Calculated properties

| formula | system | method | remark | ionisation potential shift relative to the clean slab (measured from the bulk valence band maximum, averaged over the two faces) [eV] |
|---|---|---|---|---|
| substrate-free HfO<sub>2</sub> film 6 cation layers thick, cut parallel to the (010) plane of the monoclinic P21/c crystal | with 2 × (O replaced by NH) on each face per 26 Å² cell | one-shot HSE06 on r2SCAN+rVV10 orbitals and geometries | not checked against measurements; sensitive to the arrangement of H | -2.47 |
| unsupported (110) nanosheet comprising 8 cationic layers of orthorhombic Pca21-ZrO<sub>2</sub> | polar axis c, with 4 H2O taken up on each face per 37 Å² cell | one-shot HSE06 on r2SCAN+rVV10 orbitals and geometries | not checked against measurements; some molecules are loosely bound and turn easily; sensitive to the arrangement of H | 0.70 |
| a free-standing (001) film of 3 cation layers cut from polar orthorhombic (Pca21) Hf0.5Zr0.5O2 | polar axis c, Hf and Zr in alternate planes, with 1 × (OH⁻ added on the positive face and H⁺ added on the negative face) per 26 Å² cell | one-shot HSE06 on r2SCAN+rVV10 orbitals and geometries | not checked against measurements; sensitive to the arrangement of H | -0.41 |